In experiments on bulk Au2Al (phase not stated), the band gap is 0 eV (metallic, no gap). HISS gives a (1 0 1)-oriented surface of MoSi2-type Au<sub>2</sub>Al (I4/mmm) (d<sub>slab</sub> = 6.2 Å) a computed electronic band gap of 0.00 eV.
DFT-PBEsol gives a (1 1 0)-oriented surface of Zn<sub>3</sub>Al (P4/mmm) (d<sub>slab</sub> = 7.8 Å) (remark: doubtful) a work function φ of 4.53 eV.